Computed values

1. pair of neutral Ar and La atoms in vacuum, ΔE = E_pair − ΣE_atom, lowest electronic state identified: scalar-relativistic r2SCAN (remark: not checked against measurements; r2SCAN's free La atom has a configuration that isn't the lowest in CCSD(T)) interaction energy (1 Å apart) 178.4 eV, interaction energy (1.1 Å apart) 122.4 eV, interaction energy (1.2 Å apart) 84.35 eV, interaction energy (1.3 Å apart) 58.88 eV, interaction energy (1.4 Å apart) 41.49 eV, interaction energy (1.5 Å apart) 29.52 eV
2. C vacancy near the SiO₂-covered polar faces of 4H-SiC, interface 2: SiO₂ on the (000-1) C-polar face of 4H-SiC, site 5.8 Å into the 4H-SiC, 4 Si neighbours: r2SCAN meta-GGA (remark: one site in one model; a metastable level in HSE06; the same calculation in HSE06 missed its lab check) transition level above valence band of 4H-SiC (0/-1) 2.22 eV, transition level above valence band of 4H-SiC (-1/-2) 2.27 eV
3. hexagonal YPtAs in P6₃/mmc, DFT-r2SCAN optimised crystal structure: r2SCAN+SOC + Boltzmann transport with a constant relaxation time (remark: the same calculation in r2SCAN missed its lab check on Hall coefficients for a constant mean free path; so anisotropic that a polycrystal's value can lie far from the mean) ordinary weak-field Hall coefficient at 295 K (negative if electron-like) (field along a) -5.08 ×10⁻¹⁰ m³/C, ordinary weak-field Hall coefficient at 295 K (negative if electron-like) (field along c) 21.6 ×10⁻¹⁰ m³/C, ordinary weak-field Hall coefficient at 295 K (negative if electron-like) (averaged over directions) 3.82 ×10⁻¹⁰ m³/C
4. In-Ga-Zn oxide (amorphous, 2:1:2 metal atomic ratio), Zn atom (neighbours O at 1.90, 2.03 and 2.06 Å; nearest metal Zn at 2.61 Å; 2.2 Å from the defect) at an O vacancy (charge +1; the missing O was bonded to 1 In, 1 Ga and 1 Zn; nearest metals In at 2.1 Å, Zn at 2.2 Å, Ga at 2.5 Å, Zn at 3.4 Å and Zn at 3.5 Å): HSE06 on r2SCAN geometries (remark: not checked against measurements; a learned potential made the glass; it may ionize in a larger cell; the isotropic part lacks core polarization; this form is never the stable one in HSE06) isotropic ⁶⁷Zn hyperfine coupling 152 MHz, principal ⁶⁷Zn hyperfine value (smallest in size) 145 MHz, principal ⁶⁷Zn hyperfine value (middle in size) 145 MHz, principal ⁶⁷Zn hyperfine value (largest in size) 166 MHz
5. tetragonal titanium trialuminide (TiAl₃) in I4/mmm, cobalt diffusion by exchange with a vacancy, substituting for Al, as a complex with a vacant Al site: optB86b-vdW on r2SCAN geometries (remark: not checked against measurements; activation energies built on it missed their lab check) migration barrier (within the (001) plane) 1.17 eV, upper bound on the migration barrier (in all three dimensions) 1.69 eV, top of the highest hop in which the guest moves (above the lowest guest-vacancy pair) 1.18 eV
6. orthorhombic NbPS in Immm, r2SCAN-optimized geometry with lattice parameters a < b < c: r2SCAN+SOC ballistic conductance per area (across the (111) plane) 0.374 ×10¹⁵ S/m²
7. gas-phase dissociation TiEtCl → TiCl + C2H5: r2SCAN-D4//ωB97X-D3(BJ) (remark: not checked against measurements) bond dissociation energy at 0 K 2.42 eV
8. Si dangling bond (backed by two O and one Si) with added H near the interface of SiO2 on Si(111), at a depth of 1.4 Å in amorphous SiO₂ from interface 1: r2SCAN meta-GGA (remark: one site in one model; a lower structure may be missing; the same calculation in HSE06 missed its lab check) binding energy (positive if bound) relative to a free H atom (charge 0 before and after) 3.84 eV, binding energy (positive if bound) relative to a free H atom (Fermi level at the VBM of Si) 3.51 eV, binding energy (positive if bound) relative to a free H atom (Fermi level at mid-gap of Si) 3.84 eV, binding energy (positive if bound) relative to a free H atom (Fermi level at the CBM of Si) 3.84 eV
9. *CCO → *C2 + *O over Mo(111): RPBE//rev-vdW-DF2 activation barrier from the adsorbed reactant 0.75 eV
10. gaseous SiMe2(OMe), name: methoxodimethylsilicon: ωB97M-V without VV10//ωB97X-D3(BJ) (remark: not checked against measurements) mean static electronic polarizability 11.3 Å³
11. Si3N4 on Si(001), interstitial H (charge -1; 1.1 Å into the amorphous Si3N4 from the interface; nearest its centre are H at 0.0 Å, Si at 1.5 Å and H at 2.1 Å) in a stack: PBEsol on HSE06 geometries (remark: atoms' shifts narrowly missed their lab check; one small model of the interface) initial-state Si 2p binding-energy shift caused by the defect (one atom 1.5 Å from the defect's centre) -1.03 eV, initial-state N 1s binding-energy shift caused by the defect (one atom 2.4 Å from the defect's centre, the 3rd highest in value of 3 sorts there) -1.10 eV, initial-state N 1s binding-energy shift caused by the defect (one atom 2.4 Å from the defect's centre, the 2nd highest in value of 3 sorts there) -1.00 eV, initial-state N 1s binding-energy shift caused by the defect (one atom 2.4 Å from the defect's centre, the highest in value of 3 sorts there) -0.50 eV, initial-state N 1s binding-energy shift caused by the defect (one atom 2.5 Å from the defect's centre) -0.84 eV, initial-state Si 2p binding-energy shift caused by the defect (one atom 2.6 Å from the defect's centre) -0.24 eV
12. amorphous Al2O3 with 7.2 OH per nm², N atom (in C12H31N4W; bonded to 2 C and W; accepting an H bond from O) of reacted W(NtBu)2(NMe2)2 (turned into C12H31N4W (with H from the slab, on O)), coverage 0.45 per nm²: HSE06 ΔSCF on r2SCAN+rVV10 geometries (remark: not checked against measurements; one small patch, and a learned potential made the glass; the surface is metastable, as it has a lower form; other products may be lower) core-level N 1s binding-energy shift (relative to N bonded to 2 C and W in gaseous W(NtBu)2(NMe2)2) 0.13 eV
13. HfO₂:Sc (Pca2₁, 12.5% cation-site substitution, 3.12% of O sites vacant for charge balance), fully relaxed, one Hf₂₈Sc₄O₆₂ SQS, lowest unconstrained polarization switching pathway found for 32 f.u.: DFT (PBEsol) (remark: not checked against measurements) switching barrier 34.0 meV per formula unit
14. amorphous SiO2 with 4.1 OH per nm², tricarbonyl(trimethylenemethane)ruthenium adsorbed on a full inhibitor layer of acetic acid (bound by AcOH + OH* → C2H3O2* + H2O; 3.4 per nm²), 1.45 nm² cell, gas at 10 Pa: transition-state theory on rev-vdW-DF2//r2SCAN+rVV10 (remark: not checked against measurements; one patch of a glass that a learned potential made; the slab has a lower form; with estimated vibrations) log10 of the equilibrium fractional coverage by the intact molecule, ignoring reactions (250 °C) -9.3
15. Zr surface vacancy on CrB-structured ZrSi(001) with mixed Si–Zr termination, ideal bulk-truncated surface: RPBE + transition-state theory with r2SCAN vibrations (remark: the same calculation in r2SCAN missed its lab check on pure metals' adatoms; a lower path may exist; uses lower magnetic states in which it wasn't relaxed; this ideal face wouldn't be stable in equilibrium) log10 of the defect's own diffusion coefficient in cm²/s at 300 °C (across [100]) -32.5, log10 of the surface mass-transport diffusivity δD in cm³/s at 100 °C (across [100], stoichiometric crystal) -64.8, log10 of the surface mass-transport diffusivity δD in cm³/s at 300 °C (across [100], stoichiometric crystal) -45.0, log10 of the surface mass-transport diffusivity δD in cm³/s at 400 °C (across [100], stoichiometric crystal) -39.5
16. baddeleyite (zirconia), oxygen vacancy, charge +1, spin 1/2, on the O site with 3 Zr at a mean 2.09 Å, about C1 symmetry, nucleus: O with 3 Zr at 2.04 to 2.19 Å, 3.78 Å from the atom with the most spin: HSE06 hybrid DFT net p spin on the atom (in its PAW sphere) 0.004 electrons
17. monoclinic hafnium oxide in P2₁/c, iron-for-hafnium substitution, N↑ − N↓ equivalent to 5 μB at q = +1 and 4 μB at q = 0: r2SCAN meta-GGA (remark: the spin is unsure; one charge would lose its carrier to a band; from an extrapolated curve; such values missed their lab check) relaxation energy (charge +1, from the geometry of charge 0) 0.72 eV, Huang Rhys factor (charge +1, from the geometry of charge 0) 25
18. surface decomposition of SiBrI* to SiI* + Br* on the Si termination of tetragonal-phase MoSi₂(112): RPBE//rev-vdW-DF2 (remark: not checked against measurements; the surface itself rearranges) reaction energy (each species adsorbed separately) -0.47 eV
19. cubic tantalum (Ta) in Im-3m, [1-10] step on the (110) surface, 13-fold coordinated Ta atom (neighbors within 3.41 Å) on the stepped (3 3 -2) surface with 4.9 Å wide terraces and unreconstructed single-layer steps: DFT (PBEsol) outward displacement from the bulk site (normal to the vicinal surface) 0.10 Å, mean change in its bond lengths from the bulk -0.5 %, centre of its occupied d states (relative to the Fermi level) -1.79 eV
20. Si–N bond cleavage in Si(NH₂)₃-NH₂ (a silicon nitride cluster model) by OH⁻ with N(CH₃)₄⁺ in aqueous solution, 3 more waters included explicitly, 1 mol dm⁻³ etchant with its components already associated, proceeds associatively: r2SCAN-D4/SMD//B3LYP-D4 (remark: this method missed its lab check; the change with temperature is unreliable; ωB97M-V's Si-N barriers are far below those from measured etch rates) log10 of the Eyring rate per bond in s⁻¹ (80 °C, 1 mol/L of preassociated etchant) 1.9
21. fluorine-doped silicate glass (SiOF) with 7 at% F (Si₃₆F₈O₆₈ supercell), reaction Si-F + HCl → Si-Cl + HF of one molecule with one Si-F bond, for a single 1.58 Å bond chosen for its low-energy transition state, bond lengths at the attacked atom Si–F 1.58 Å and Si–O 1.60, 1.61 and 1.61 Å, departing F bound to 1 Si: r2SCAN+rVV10 (remark: the glass is a bond-switching model) zero-point correction to the energy of the molecule beside the bond before it reacts (relative to the free gas and the empty glass) 0.05 eV, zero-point correction to the transition-state energy (relative to the free gas and the empty glass) 0.00 eV, zero-point correction to the reaction energy (from the free gas and the empty glass, with the by-product removed to the gas) 0.04 eV
22. P-4m2 Si₃Ge containing P_Si substitutional defects at 2.5×10²⁰ cm⁻³ (0.694% of all Si sites), ordered alloy, periodic array of neutral dopants, site beside 4 Si, at the undoped r2SCAN lattice, site symmetry -42m, no spin-orbit coupling: LAK on r2SCAN geometries (remark: not checked against measurements; another form is close in energy, and other methods may prefer it) Fermi level above the conduction band edge (undoped host with as many electrons in rigid bands) 0.226 eV, density of states at the Fermi level (undoped host with as many electrons in rigid bands) 2.7e+21 per eV per cm³
23. CH3CHC adsorbed on Ru(10-11): rev-vdW-DF2 net Bader charge on the adsorbate -0.58 e, work function change on adsorption (one adsorbate per 0.93 nm²) -0.45 eV, highest harmonic wavenumber of the adsorbate 2996 cm-1
24. the reaction CH3NH2* → CH3NH* + H* on Al/Co-terminated CoAl(110): harmonic transition-state theory on optB88-vdW//rev-vdW-DF2 (remark: the same calculation in rev-vdW-DF2 missed its lab check on barriers) log10 of the forward rate constant in s⁻¹ (200 °C) 4.6, log10 of the forward rate constant in s⁻¹ (300 °C) 6.0, log10 of the forward rate constant in s⁻¹ (400 °C) 7.1, log10 of the backward rate constant in s⁻¹ (300 °C, per site at unit coverages) 1.6, log10 of the reaction probability per collision from the gas (300 °C) -1.9